## Cs<sub>3</sub>Ga<sub>3</sub>Te<sub>2</sub>S<sub>4</sub> in C2/c
r2SCAN meta-GGA results
crystal density: 3.87 g cm⁻³
ΔE vs. competing phases: 31 meV atom⁻¹
cohesion energy: 3.35 eV/atom

## In<sub>2</sub>AlP<sub>3</sub> in I-4m2
the study of doping limits (r2SCAN, against HSE06's band edges) results
n-type Fermi-level limit below E<sub>C</sub>: -0.31 eV
lowest Fermi level attainable by p-type doping, referenced to the VBM: -0.21 eV
lower of the n-type and p-type doping limits: -0.31 eV

## Sr<sub>9</sub>As<sub>16</sub>Te<sub>9</sub> in Pmn2<sub>1</sub>
HSE06 hybrid DFT results
computed smallest direct gap: 0.92 eV
bandgap calculated with spin–orbit coupling (SOC): 0.75 eV

## AcZrO2N in Pnma
a fit to the RPA's screening (on r2SCAN's bands) results
inverse range of the dielectric screening: 1.43 Å⁻¹

## La<sub>2</sub>NdO<sub>4</sub> in P3m1
r2SCAN meta-GGA results
remark: 4f moments left out; the magnetic order is undecided
largest atomic magnetic moment: 0.12 μ_B
net magnetization: 0.08 T

## Ag2CdGeSeS3 in #7
DD-RSH-CAM with spin-orbit coupling results
computed DD-RSH-CAM minimum direct gap minus fundamental gap: 0.00 eV

## Hg<sub>2</sub>Ta<sub>2</sub>O<sub>7</sub> in C2/c
HSE06 hybrid DFT results
magnetic moment per atom: 0.00 Bohr magnetons per atom

## Na<sub>4</sub>Cu<sub>6</sub>Cd<sub>2</sub>As<sub>4</sub>S<sub>13</sub> (101) surface in I-42m
r2SCAN meta-GGA results
remark: may be polar
specific surface energy: 0.38 J/m²

## CaAlRhO4 in Pnma
r2SCAN meta-GGA results
magnetic moment per atom: 0.00 Bohr magnetons per atom

## Pb<sub>3</sub>ZrTi<sub>2</sub>O<sub>12</sub> (010) surface in P2/c
r2SCAN+rVV10 results
IE (semilocal DFT): 7.62 eV
semilocal EA: 6.47 eV

## Mg8Zn9Al3 in Im-3
r2SCAN meta-GGA results
bulk modulus B<sub>0</sub>: 68 GPa

## K<sub>2</sub>W<sub>4</sub>O<sub>13</sub> in P-3
r2SCAN+rVV10 results
bulk modulus B<sub>0</sub>: 98 GPa

## TiCl<sub>2</sub>F<sub>2</sub> in I4<sub>1</sub>/a
r2SCAN, for its lowest face results
specific surface energy: 0.05 J/m²
ionization potential of the surface: 8.41 eV

## Pd2GeSi in P21/m, (111) surface
r2SCAN meta-GGA results
specific surface energy: 1.22 J/m²

## kesterite Ag<sub>2</sub>ZnSiSe<sub>4</sub> (110) surface
r2SCAN meta-GGA results
specific surface energy: 0.46 J/m²

## LiMg<sub>14</sub>InSeS<sub>15</sub> in P4mm
HSE06 hybrid DFT results
mean atomic volume: 17.9 A^3/atom